Computed values

- diffusion of the pair of substitutional Ti and a vacancy on Si sites along the Σ11 (113)[1-10] symmetric tilt grain boundary in fluorite NiSi2: RPBE (remark: not checked against measurements) segregation energy from the same defect in bulk NiSi2 (negative if bound) -1.56 eV
- diffusion of the Si vacancy along the coincidence interface of Si-terminated NiSi2(111) with Ta-terminated WC-type TaN(0001), matched at 7:12 surface cells, rotated by 10.9°, TaN strained by -1% and -1%: r²SCAN (remark: this method missed its lab check; an idealized interface) segregation energy from the same defect in bulk NiSi2 (negative if bound) 0.18 eV